Relaxed structures from a DFT study of a Si dangling bond (backed by three O) near the interface of SiO2 on Si0.75Ge0.25(001) strained to Si

They can include metastable forms and reference structures, such as a clean host or a free molecule. Learned potentials proposed many of the starting structures, and made any amorphous part.

A reaction's end (Ge20H8NO69Si113, net moment 1 μB), relaxed in r2SCAN:
211
Lattice="10.8886 0 0 0 10.8886 0 0.5327 0.1803 30.2467" pbc="T T T"
H 1.464 2.436 0.029
Si 1.768 0.995 0.096
O 2.851 8.204 0.159
O 8.374 2.714 0.251
Si 4.381 4.121 0.633
Si 1.677 7.119 0.592
Si 7.282 1.577 0.744
Si 9.143 9.102 0.729
Si 3.995 9.297 0.665
Si 9.493 3.775 0.835
Si 7.469 7.365 0.764
Si 2.818 5.43 1.856
Si 2.844 0.043 1.963
Si 5.698 2.779 2.024
Si 8.352 5.517 1.969
Si 0.103 8.215 1.951
Si 5.616 8.178 1.977
Si 8.305 10.852 2.081
Si 0.051 2.675 2.259
Si 4.231 1.42 3.305
Si 1.524 4.101 3.348
Si 4.215 6.773 3.276
Si 1.468 9.571 3.325
Si 7.013 4.149 3.386
Si 9.718 6.817 3.373
Si 6.875 9.561 3.415
Si 9.632 1.27 3.51
Si 2.877 8.192 4.646
Si 2.9 2.77 4.713
Ge 5.551 5.441 4.747
Si 8.317 8.196 4.715
Ge 5.517 0.035 4.781
Si 8.325 2.757 4.771
Ge 0.153 5.438 4.78
Ge 0.136 10.824 4.844
Ge 1.535 1.403 6.146
Ge 6.959 6.844 6.143
Ge 1.552 6.861 6.142
Si 4.165 9.512 6.135
Ge 6.939 1.418 6.177
Si 4.208 4.082 6.166
Si 9.673 4.064 6.174
Si 9.624 9.484 6.199
Si 8.314 5.433 7.522
Si 2.882 5.458 7.542
Si 5.554 8.2 7.522
Si 11.016 8.167 7.546
Si 2.855 10.88 7.532
Si 8.301 10.893 7.547
Si 0.138 2.731 7.554
Si 5.56 2.761 7.56
Si 4.194 1.384 8.877
Si 9.649 1.376 8.917
Si 1.524 4.076 8.893
Si 6.961 4.089 8.906
Si 4.218 6.838 8.912
Si 9.662 6.794 8.885
Si 1.49 9.526 8.897
Si 6.925 9.539 8.894
Si 8.302 8.165 10.222
Si 2.89 2.744 10.273
Si 8.311 2.75 10.297
Ge 5.583 5.445 10.295
Ge 11.013 5.405 10.276
Si 2.861 8.205 10.281
Ge 5.533 10.911 10.273
Ge 11.004 10.868 10.303
Si 9.604 9.475 11.648
Ge 1.541 1.379 11.687
Ge 6.9 1.417 11.706
Si 4.227 4.073 11.697
Si 9.666 4.066 11.712
Ge 1.522 6.794 11.678
Ge 6.986 6.835 11.704
Si 4.175 9.57 11.691
Si 10.942 8.104 13.012
Si 5.564 8.238 13.006
Si 8.231 10.824 12.991
Si 11.047 2.721 13.059
Si 2.918 5.433 13.075
Si 8.343 5.433 13.104
Si 2.865 10.907 13.141
Si 5.544 2.785 13.164
Si 9.613 1.287 14.258
Si 1.423 9.431 14.319
Si 1.562 4.059 14.42
Si 4.273 6.887 14.38
Si 6.89 9.528 14.436
Si 6.984 4.134 14.509
Si 9.655 6.8 14.509
Si 4.191 1.424 14.565
Si 10.902 10.749 15.594
Si 8.383 2.651 15.709
Si 2.806 8.159 15.706
Ge 11.096 5.41 15.832
Ge 5.774 5.737 15.849
Si 8.28 8.218 15.816
Ge 5.588 10.922 15.906
Si 3.031 2.973 15.957
O 1.079 0.89 16.3
Si 10.083 3.612 16.997
Si 4.211 4.604 17.093
Si 1.816 6.578 17.137
Si 3.961 9.62 17.087
Si 9.425 9.755 17.111
Si 7.306 1.162 17.158
Si 0.818 1.996 17.456
O 2.324 2.618 17.457
Ge 6.944 7.174 17.507
O 3.031 5.609 17.661
O 8.375 10.906 17.66
H 3.035 10.542 17.802
O 5.022 3.985 18.363
H 9.647 3.981 18.356
O 9.998 8.972 18.439
O 6.807 2.014 18.458
O 1.107 7.218 18.457
Si 5.337 8.563 18.597
O 0.333 1.182 18.771
Si 6.322 3.409 19.12
O 7.55 4.477 19.171
O 9.591 6.422 19.208
Si 10.634 7.676 19.191
Si 8.01 6.032 19.398
O 5.942 9.844 19.453
O 4.725 7.536 19.732
Si 10.918 1.212 20.355
O 5.843 3.105 20.618
O 9.323 1.144 20.696
O 11.039 8.135 20.689
O 0.648 2.588 20.902
O 4.648 0.781 21.009
O 7.744 6.338 20.987
Si 5.635 10.396 20.95
O 0.705 10.768 20.999
O 3.243 2.954 21.205
Si 4.53 7.665 21.339
Si 4.702 2.337 21.457
O 1.578 4.952 21.595
O 7.034 10.866 21.583
O 3.002 7.272 21.691
Si 10.939 9.432 21.652
Si 8.588 0.246 21.842
Si 1.774 3.337 21.773
O 4.911 9.188 21.766
O 9.36 9.714 21.91
O 5.481 6.652 22.151
Si 6.975 6.107 22.403
Si 2.306 6.067 22.515
O 6.953 4.545 22.854
O 5.172 2.522 22.999
O 0.797 9.152 23.052
O 8.721 1.008 23.253
O 1.547 2.825 23.289
O 3.464 5.254 23.306
O 1.306 6.655 23.628
O 7.603 6.959 23.629
Si 6.168 3.503 23.827
H 1.953 3.303 24.022
Si 0.622 8.008 24.184
O 9.955 7.702 24.376
Si 8.077 1.23 24.71
O 7.171 2.57 24.679
O 5.303 4.368 24.889
Si 3.894 5.146 24.85
Si 8.54 7.214 24.923
O 7.189 10.809 25.121
H 3.668 10.594 25.314
H 2.274 0.592 25.47
O 2.699 4.256 25.504
O 4.036 6.606 25.513
O 1.246 8.456 25.584
O 9.312 1.479 25.721
O 8.707 5.825 25.755
O 7.967 8.383 25.899
O 5.445 8.844 25.93
N 2.83 10.734 25.856
Si 6.891 9.572 26.138
O 0.742 2.716 26.387
Si 4.527 7.683 26.624
Si 2.082 9.416 26.598
Si 2.012 3.62 26.822
Si 10.133 2.262 26.865
O 9.342 3.636 27.228
Si 8.952 5.216 27.237
O 3.236 8.441 27.234
O 3.11 2.69 27.536
O 6.933 10.215 27.628
O 5.3 4.148 27.663
O 5.368 6.84 27.736
O 1.027 9.969 27.701
O 1.607 4.844 27.782
O 10.158 6.063 27.945
O 5.356 1.456 28.003
O 10.305 1.194 28.074
O 7.585 5.396 28.07
Si 4.545 2.831 28.253
Si 5.999 5.463 28.326
Si 6.179 0.25 28.725
Si 0.576 5.578 28.782
Si 10.976 10.759 28.75
H 3.178 0.804 29.212
O 9.88 9.742 29.388
O 1.392 6.776 29.501
H 7.685 7.322 29.582
O 5.213 10.169 29.59
O 7.269 0.98 29.663
O 4.344 3.141 29.841
O 10.949 4.489 29.85
O 5.724 5.385 29.928
O 0.912 0.346 30.061

A reaction's end (Ge20H8NO69Si113, net moment 1 μB), relaxed in r2SCAN:
211
Lattice="10.8886 0 0 0 10.8886 0 0.5327 0.1803 30.2467" pbc="T T T"
O 2.817 8.203 0.137
O 8.334 2.714 0.231
Si 4.395 4.138 0.618
Si 1.652 7.116 0.581
Si 3.939 9.322 0.615
Si 1.278 1.279 0.692
Si 7.251 1.574 0.743
Si 7.452 7.384 0.745
Si 9.136 9.114 0.732
Si 9.448 3.785 0.818
Si 2.809 5.431 1.834
Si 8.325 5.53 1.949
Si 5.582 8.209 1.93
Si 2.829 0.046 1.952
Si 5.68 2.783 2.026
Si 0.093 8.217 1.951
Si 8.288 10.859 2.081
Si 0.053 2.616 2.16
Si 4.205 6.784 3.247
Si 4.218 1.413 3.304
Si 1.504 4.08 3.304
Si 1.472 9.562 3.328
Si 7.001 4.157 3.377
Si 9.703 6.814 3.359
Si 6.852 9.558 3.394
Si 9.616 1.286 3.501
Si 2.872 8.181 4.639
Si 2.88 2.767 4.693
Ge 0.142 5.418 4.745
Ge 5.537 5.452 4.726
Si 8.299 8.194 4.694
Ge 5.509 0.031 4.772
Si 8.313 2.763 4.761
Ge 0.127 10.829 4.825
Ge 1.523 1.402 6.134
Si 4.195 4.084 6.14
Ge 1.539 6.84 6.115
Ge 6.947 6.845 6.129
Si 4.156 9.508 6.124
Ge 6.934 1.416 6.159
Si 9.664 4.065 6.162
Si 9.614 9.483 6.175
Si 11.018 2.731 7.541
Si 5.552 2.762 7.534
Si 8.306 5.435 7.506
Si 2.873 5.452 7.525
Si 5.546 8.2 7.511
Si 11.007 8.159 7.517
Si 2.847 10.879 7.517
Si 8.296 10.891 7.53
Si 4.189 1.385 8.857
Si 9.642 1.374 8.902
Si 1.517 4.074 8.879
Si 6.953 4.088 8.886
Si 4.208 6.835 8.895
Si 9.655 6.795 8.867
Si 1.481 9.519 8.874
Si 6.919 9.539 8.879
Si 8.298 8.166 10.205
Si 2.886 2.743 10.256
Si 8.304 2.75 10.279
Ge 5.576 5.443 10.277
Ge 11.007 5.406 10.258
Si 2.853 8.203 10.262
Ge 5.528 10.913 10.255
Ge 10.998 10.863 10.283
Si 9.599 9.474 11.633
Ge 1.538 1.374 11.666
Ge 6.895 1.418 11.689
Si 4.222 4.071 11.681
Si 9.661 4.066 11.693
Ge 1.517 6.794 11.661
Ge 6.981 6.834 11.684
Si 4.17 9.569 11.671
Si 11.045 2.72 13.037
Si 10.939 8.103 12.996
Si 5.561 8.238 12.986
Si 8.227 10.825 12.973
Si 5.541 2.785 13.149
Si 2.914 5.434 13.058
Si 8.339 5.434 13.085
Si 2.862 10.906 13.122
Si 9.612 1.287 14.237
Si 1.423 9.431 14.302
Si 1.56 4.058 14.401
Si 4.272 6.888 14.361
Si 6.886 9.528 14.418
Si 4.189 1.422 14.548
Si 6.982 4.135 14.492
Si 9.652 6.799 14.492
Si 10.901 10.75 15.575
Si 8.383 2.651 15.688
Si 2.808 8.16 15.689
Ge 11.094 5.409 15.813
Ge 5.774 5.74 15.831
Si 8.278 8.22 15.797
Si 3.03 2.973 15.938
Ge 5.585 10.921 15.891
O 1.079 0.892 16.28
Si 10.083 3.611 16.979
Si 7.307 1.164 17.137
Si 4.212 4.604 17.074
Si 1.818 6.578 17.115
Si 3.96 9.618 17.077
Si 9.426 9.757 17.091
Si 0.818 1.997 17.438
O 2.324 2.62 17.439
Ge 6.941 7.181 17.49
O 3.032 5.608 17.642
O 8.375 10.907 17.641
H 3.031 10.542 17.786
O 5.024 3.986 18.344
H 9.646 3.979 18.338
O 6.813 2.019 18.437
O 1.112 7.223 18.433
O 10.001 8.975 18.418
Si 5.338 8.567 18.592
O 0.335 1.181 18.752
Si 6.329 3.414 19.098
O 7.553 4.485 19.148
O 9.598 6.425 19.183
Si 10.64 7.68 19.168
Si 8.016 6.039 19.375
O 5.943 9.85 19.445
O 4.735 7.539 19.732
Si 10.933 1.218 20.339
O 5.857 3.111 20.597
O 9.341 1.154 20.692
O 11.05 8.137 20.665
O 0.674 2.594 20.872
Si 5.65 10.4 20.945
O 4.663 0.786 21.012
O 7.754 6.35 20.963
O 0.72 10.771 20.981
O 3.265 2.963 21.206
Si 4.548 7.667 21.341
Si 4.724 2.346 21.448
O 1.597 4.959 21.586
Si 10.952 9.434 21.628
O 7.052 10.872 21.569
O 3.022 7.274 21.703
Si 8.607 0.249 21.832
Si 1.789 3.342 21.76
O 4.931 9.191 21.764
O 9.374 9.713 21.888
O 5.501 6.652 22.15
Si 7.003 6.117 22.388
Si 2.321 6.065 22.518
O 6.997 4.554 22.838
O 5.212 2.541 22.982
O 0.81 9.148 23.027
O 8.746 0.997 23.249
O 1.539 2.822 23.267
O 3.469 5.246 23.314
O 1.312 6.655 23.624
O 7.64 6.975 23.605
Si 6.211 3.515 23.813
H 1.971 3.251 24.013
Si 0.639 8.017 24.172
O 9.978 7.718 24.408
Si 8.104 1.225 24.706
O 7.216 2.58 24.663
O 5.348 4.391 24.869
Si 3.925 5.144 24.852
Si 8.553 7.218 24.919
H 2.939 10.778 24.861
O 7.207 10.81 25.115
H 4.803 1.448 25.355
O 2.755 4.237 25.526
O 4.044 6.606 25.511
O 1.3 8.489 25.548
O 9.332 1.451 25.73
O 8.706 5.814 25.732
N 2.625 10.797 25.817
O 7.968 8.379 25.896
O 5.45 8.844 25.912
Si 6.889 9.572 26.126
H 2.961 0.718 26.312
O 0.745 2.755 26.37
Si 4.53 7.694 26.615
Si 2.078 9.424 26.618
Si 2.03 3.613 26.827
Si 10.16 2.251 26.856
O 9.332 3.609 27.215
Si 8.955 5.192 27.209
O 3.24 8.439 27.24
O 3.107 2.635 27.544
O 5.276 4.176 27.633
O 6.919 10.214 27.621
O 5.384 6.858 27.727
O 1.65 4.825 27.812
O 1.107 9.913 27.824
O 10.176 6.032 27.9
O 5.351 1.469 27.979
O 7.589 5.382 28.046
O 10.383 1.192 28.071
Si 4.555 2.85 28.24
Si 6.004 5.476 28.307
Si 6.153 0.251 28.705
Si 0.576 5.558 28.771
Si 11.024 10.764 28.79
O 9.89 9.769 29.398
O 1.359 6.768 29.5
O 5.112 10.204 29.523
H 7.702 7.335 29.556
O 7.226 0.955 29.678
O 4.388 3.157 29.822
O 10.919 4.473 29.83
H 2.329 2.393 29.937
O 5.744 5.398 29.913
O 0.938 0.345 30.11

A reaction's end (Ge20H8NO69Si113, net moment 1 μB), relaxed in r2SCAN:
211
Lattice="10.8886 0 0 0 10.8886 0 0.5327 0.1803 30.2467" pbc="T T T"
O 2.822 8.223 0.098
O 8.336 2.73 0.215
Si 4.416 4.119 0.637
Si 1.678 7.126 0.591
Si 3.942 9.331 0.63
Si 1.316 1.326 0.724
Si 7.265 1.596 0.771
Si 7.469 7.396 0.763
Si 9.155 9.107 0.751
Si 9.435 3.796 0.852
Si 2.823 5.425 1.824
Si 5.587 8.221 1.927
Si 2.843 0.054 1.963
Si 8.327 5.538 1.969
Si 0.105 8.213 1.958
Si 5.693 2.786 2.054
Si 8.3 10.859 2.076
Si 0.046 2.621 2.171
Si 4.207 6.796 3.239
Si 4.223 1.421 3.317
Si 1.515 4.079 3.297
Si 1.482 9.564 3.33
Si 7.01 4.168 3.396
Si 9.707 6.823 3.368
Si 6.864 9.561 3.393
Si 9.609 1.291 3.51
Si 2.877 8.181 4.63
Si 2.883 2.775 4.688
Ge 0.143 5.414 4.739
Ge 5.531 5.461 4.728
Si 8.305 8.201 4.684
Ge 5.513 0.028 4.771
Si 8.312 2.77 4.764
Ge 0.125 10.829 4.822
Ge 1.526 1.408 6.13
Si 4.191 4.088 6.14
Ge 1.542 6.843 6.109
Ge 6.953 6.856 6.126
Si 4.157 9.505 6.121
Ge 6.934 1.421 6.16
Si 9.665 4.065 6.164
Si 9.61 9.484 6.171
Si 11.014 2.731 7.534
Si 5.544 2.765 7.527
Si 2.869 5.45 7.519
Si 8.304 5.433 7.496
Si 5.542 8.201 7.505
Si 11.001 8.158 7.504
Si 2.846 10.876 7.505
Si 8.294 10.889 7.521
Si 4.183 1.387 8.846
Si 9.636 1.376 8.889
Si 1.514 4.073 8.869
Si 6.951 4.087 8.872
Si 4.203 6.838 8.883
Si 9.648 6.799 8.855
Si 1.478 9.517 8.858
Si 6.918 9.539 8.87
Si 2.878 2.741 10.245
Ge 10.998 5.405 10.243
Si 2.847 8.204 10.246
Si 8.292 8.165 10.194
Ge 5.52 10.912 10.243
Si 8.297 2.75 10.263
Ge 5.567 5.438 10.262
Ge 10.989 10.858 10.266
Ge 1.51 6.796 11.646
Si 9.591 9.473 11.622
Ge 1.528 1.372 11.653
Ge 6.89 1.419 11.678
Si 4.214 4.068 11.669
Si 9.652 4.065 11.678
Ge 6.972 6.833 11.67
Si 4.159 9.569 11.657
Si 11.032 2.719 13.021
Si 2.906 5.431 13.039
Si 10.931 8.106 12.98
Si 5.548 8.236 12.97
Si 8.222 10.823 12.962
Si 5.528 2.781 13.135
Si 8.329 5.43 13.068
Si 2.852 10.903 13.108
Si 9.604 1.288 14.229
Si 4.259 6.888 14.345
Si 1.413 9.432 14.291
Si 1.55 4.057 14.379
Si 6.871 9.529 14.401
Si 4.176 1.419 14.535
Si 6.971 4.132 14.474
Si 9.641 6.801 14.469
Si 10.889 10.748 15.565
Si 8.364 2.649 15.676
Si 2.798 8.159 15.678
Ge 11.085 5.413 15.787
Ge 5.758 5.734 15.813
Si 8.264 8.22 15.774
Si 3.02 2.976 15.914
Ge 5.571 10.916 15.883
O 1.064 0.868 16.309
Si 10.066 3.622 16.949
Si 7.293 1.159 17.127
Si 4.2 4.601 17.058
Si 1.811 6.571 17.093
Si 3.948 9.612 17.076
Si 9.406 9.754 17.068
Si 0.803 2.02 17.414
O 2.312 2.631 17.422
Ge 6.924 7.183 17.465
O 3.023 5.605 17.637
O 8.363 10.903 17.641
H 3.025 10.53 17.801
O 5.005 3.977 18.339
H 9.65 3.98 18.319
O 6.797 2.005 18.442
O 1.103 7.211 18.421
O 9.987 8.972 18.404
Si 5.335 8.566 18.588
O 11.205 1.264 18.768
Si 6.317 3.41 19.078
O 7.543 4.479 19.129
Si 10.624 7.668 19.131
O 9.583 6.415 19.168
Si 7.995 6.038 19.332
O 5.928 9.857 19.454
O 4.763 7.54 19.761
Si 10.906 1.252 20.339
O 5.858 3.127 20.595
O 11.029 8.124 20.641
O 9.315 1.188 20.704
O 7.727 6.349 20.929
Si 5.622 10.424 20.937
O 0.682 10.779 20.941
O 4.634 0.811 21.015
O 0.656 2.588 20.963
O 3.261 3.003 21.21
Si 4.72 2.372 21.438
Si 4.563 7.689 21.358
Si 10.907 9.439 21.561
O 7.015 10.909 21.583
O 1.566 4.959 21.677
O 3.036 7.276 21.719
Si 8.578 0.258 21.816
Si 1.795 3.341 21.804
O 4.9 9.227 21.779
O 9.33 9.712 21.835
O 5.528 6.721 22.218
Si 7.028 6.143 22.372
Si 2.327 6.087 22.547
O 6.992 4.588 22.854
O 5.199 2.56 22.985
O 0.765 9.186 22.976
O 8.746 0.958 23.261
O 1.636 2.796 23.327
O 3.477 5.277 23.349
O 7.766 6.991 23.551
O 1.336 6.715 23.663
Si 6.21 3.531 23.806
H 1.994 3.331 24.045
Si 0.659 8.091 24.144
O 7.214 2.583 24.649
O 10.039 7.811 24.561
Si 8.104 1.233 24.705
O 5.349 4.386 24.886
Si 3.937 5.154 24.879
Si 8.587 7.236 24.919
H 2.495 0.356 25.202
O 7.186 10.837 25.151
O 1.436 8.71 25.428
O 4.066 6.624 25.542
O 2.751 4.268 25.556
H 3.925 10.526 25.624
O 9.348 1.463 25.715
O 8.734 5.832 25.719
O 7.91 8.364 25.879
O 5.405 8.925 25.967
N 3.012 10.829 25.98
Si 6.903 9.594 26.162
O 0.801 2.678 26.376
H 3.182 0.7 26.655
Si 4.58 7.68 26.653
Si 2.105 9.376 26.704
Si 10.171 2.26 26.851
Si 2.052 3.593 26.852
O 9.39 3.641 27.168
Si 9.002 5.22 27.2
O 3.265 8.432 27.282
O 3.168 2.599 27.495
O 5.319 4.175 27.62
O 5.444 6.858 27.737
O 1.098 10.05 27.719
O 6.959 10.206 27.657
O 5.368 1.436 27.914
O 1.656 4.766 27.86
O 10.238 6.055 27.861
O 7.635 5.382 28.034
O 10.343 1.217 28.078
Si 4.613 2.839 28.231
Si 6.057 5.459 28.329
Si 6.171 0.256 28.733
Si 0.592 5.562 28.801
Si 11.019 10.824 28.817
O 9.954 9.769 29.397
O 1.406 6.78 29.471
O 5.099 10.216 29.506
H 7.713 7.333 29.573
O 7.215 1.005 29.682
O 4.449 3.132 29.801
O 10.884 4.509 29.843
O 5.778 5.374 29.916
O 1.034 0.403 30.043
H 2.363 2.476 29.995

A reaction's end (Ge20H8NO69Si113, net moment 1 μB), relaxed in r2SCAN:
211
Lattice="10.8886 0 0 0 10.8886 0 0.5327 0.1803 30.2467" pbc="T T T"
O 2.819 8.211 0.147
O 8.332 2.721 0.238
Si 4.402 4.135 0.627
Si 1.657 7.12 0.59
Si 3.94 9.332 0.622
Si 1.282 1.288 0.7
Si 7.251 1.58 0.748
Si 9.145 9.116 0.735
Si 9.447 3.792 0.825
Si 7.456 7.391 0.75
Si 2.813 5.432 1.838
Si 5.584 8.216 1.933
Si 2.83 0.053 1.962
Si 5.683 2.784 2.038
Si 8.325 5.537 1.956
Si 0.097 8.22 1.96
Si 8.292 10.863 2.082
Si 0.052 2.622 2.167
Si 4.219 1.418 3.314
Si 1.505 4.085 3.309
Si 4.207 6.79 3.25
Si 1.473 9.568 3.335
Si 7.002 4.163 3.385
Si 9.703 6.819 3.366
Si 6.855 9.564 3.398
Si 9.615 1.29 3.506
Si 2.873 8.185 4.645
Si 2.88 2.773 4.7
Ge 5.537 5.459 4.733
Si 8.3 8.2 4.7
Ge 5.511 0.036 4.779
Si 8.313 2.768 4.768
Ge 0.143 5.423 4.751
Ge 0.125 10.835 4.831
Ge 1.522 1.408 6.14
Si 4.194 4.091 6.147
Ge 1.539 6.846 6.12
Ge 6.947 6.852 6.135
Si 4.157 9.513 6.13
Ge 6.934 1.422 6.166
Si 9.665 4.071 6.169
Si 9.613 9.489 6.181
Si 11.018 2.737 7.548
Si 5.551 2.769 7.54
Si 8.306 5.441 7.512
Si 2.872 5.458 7.531
Si 5.546 8.205 7.518
Si 11.007 8.165 7.522
Si 2.846 10.885 7.522
Si 8.295 10.898 7.537
Si 4.187 1.392 8.863
Si 9.641 1.38 8.908
Si 1.516 4.08 8.885
Si 6.952 4.095 8.892
Si 4.207 6.841 8.901
Si 9.654 6.801 8.873
Si 1.48 9.525 8.879
Si 6.918 9.546 8.886
Si 8.297 8.172 10.212
Si 2.884 2.749 10.263
Si 8.302 2.756 10.284
Ge 5.575 5.449 10.284
Ge 11.005 5.413 10.264
Si 2.852 8.21 10.267
Ge 5.526 10.92 10.261
Ge 10.997 10.87 10.289
Si 9.597 9.482 11.639
Ge 1.535 1.381 11.674
Ge 6.893 1.425 11.695
Si 4.22 4.077 11.687
Si 9.658 4.073 11.698
Ge 1.515 6.801 11.666
Ge 6.979 6.841 11.691
Si 4.167 9.577 11.676
Si 11.04 2.727 13.044
Si 10.938 8.111 13.001
Si 5.558 8.246 12.992
Si 8.225 10.832 12.98
Si 2.912 5.441 13.063
Si 8.337 5.44 13.091
Si 2.86 10.913 13.129
Si 5.538 2.791 13.155
Si 9.607 1.296 14.246
Si 1.42 9.439 14.309
Si 1.556 4.065 14.404
Si 4.269 6.896 14.366
Si 6.881 9.537 14.425
Si 6.979 4.142 14.498
Si 9.649 6.808 14.495
Si 4.186 1.428 14.556
Si 10.898 10.759 15.581
Si 8.376 2.659 15.699
Si 2.806 8.168 15.696
Ge 11.092 5.418 15.815
Ge 5.771 5.747 15.835
Si 8.274 8.228 15.8
Si 3.026 2.981 15.941
Ge 5.581 10.927 15.902
O 1.075 0.898 16.288
Si 10.079 3.623 16.981
Si 4.209 4.611 17.077
Si 1.816 6.584 17.119
Si 3.958 9.62 17.09
Si 9.421 9.765 17.094
Si 7.3 1.171 17.151
Si 0.813 2.009 17.44
O 2.32 2.63 17.443
Ge 6.942 7.185 17.493
O 3.029 5.615 17.646
O 8.371 10.915 17.649
H 3.029 10.544 17.8
O 5.02 3.989 18.344
H 9.651 3.991 18.342
O 1.107 7.228 18.436
O 9.996 8.979 18.418
O 6.804 2.02 18.455
Si 5.345 8.57 18.602
O 11.208 1.202 18.755
Si 6.322 3.422 19.106
O 7.552 4.487 19.143
O 9.594 6.43 19.189
Si 10.635 7.686 19.169
Si 8.012 6.04 19.378
O 5.954 9.859 19.444
O 4.76 7.544 19.753
Si 10.927 1.243 20.344
O 5.847 3.143 20.61
O 9.337 1.187 20.708
O 11.046 8.15 20.663
O 0.675 2.619 20.868
Si 5.651 10.425 20.937
O 4.665 0.812 20.979
O 7.746 6.342 20.966
O 0.709 10.789 20.975
O 3.258 2.979 21.237
Si 4.564 7.69 21.36
Si 4.72 2.361 21.456
O 1.6 4.989 21.589
Si 10.94 9.45 21.62
O 7.045 10.906 21.569
O 3.038 7.295 21.714
Si 8.601 0.27 21.838
Si 1.778 3.37 21.77
O 4.931 9.222 21.764
O 9.36 9.729 21.872
O 5.519 6.694 22.19
Si 7.014 6.127 22.403
Si 2.328 6.089 22.527
O 6.985 4.567 22.861
H 2.8 0.372 23
O 5.215 2.53 22.992
O 0.793 9.17 23.019
O 8.741 0.995 23.266
O 1.491 2.866 23.275
O 3.472 5.262 23.322
O 1.324 6.688 23.633
O 7.699 6.981 23.598
Si 6.205 3.513 23.825
H 1.943 3.268 24.025
Si 0.664 8.056 24.183
O 10.014 7.749 24.478
Si 8.095 1.225 24.721
O 7.206 2.579 24.679
O 5.33 4.372 24.884
Si 3.917 5.144 24.862
Si 8.578 7.228 24.935
H 3.245 10.787 25.022
O 7.192 10.814 25.131
O 2.738 4.242 25.527
O 4.05 6.598 25.535
O 1.372 8.565 25.52
O 9.324 1.452 25.746
O 8.715 5.82 25.742
O 7.962 8.38 25.904
O 5.445 8.841 25.925
N 2.769 10.832 25.91
Si 6.885 9.571 26.138
O 0.746 2.748 26.385
H 3.068 0.737 26.455
Si 4.535 7.687 26.636
Si 2.131 9.457 26.638
Si 2.03 3.612 26.834
Si 10.157 2.252 26.868
O 9.338 3.616 27.223
Si 8.965 5.199 27.218
O 3.245 8.421 27.271
O 3.121 2.647 27.544
O 5.293 4.181 27.643
O 6.918 10.209 27.635
O 5.398 6.86 27.745
O 1.654 4.822 27.825
O 1.117 9.944 27.809
O 10.187 6.04 27.905
O 5.357 1.472 27.962
O 10.375 1.199 28.087
O 7.604 5.389 28.062
Si 4.568 2.855 28.242
Si 6.019 5.479 28.322
Si 6.15 0.258 28.707
Si 0.582 5.561 28.779
Si 11.033 10.773 28.793
O 9.909 9.766 29.402
O 1.366 6.771 29.507
O 5.103 10.222 29.529
H 7.705 7.342 29.562
O 7.22 0.968 29.681
O 4.404 3.152 29.826
O 10.919 4.48 29.839
O 5.756 5.395 29.927
H 2.337 2.407 29.951
O 0.952 0.353 30.111
